Task: estimate the r2SCAN result for H on O's site in rhombohedral YOF (R-3m) (remark: this charge state isn't settled).
Answer: dNN(H–Y) at q = -2 2.22 Å, H dopant offset from the lattice site at q = -2 1.78 Å, dNN(H–Y) at q = -3 2.20 Å and H dopant offset from the lattice site at q = -3 1.79 Å